Calculated properties

Calculations on diffusion of the pair of substitutional P and a vacancy on Al sites along the Σ3 (112)[1-10] symmetric tilt grain boundary in CsCl-type IrAl with DFT (r2SCAN) (remark: not checked against measurements) yield a segregation energy referenced to the identical defect in bulk IrAl (negative values favor segregation) of -1.11 eV.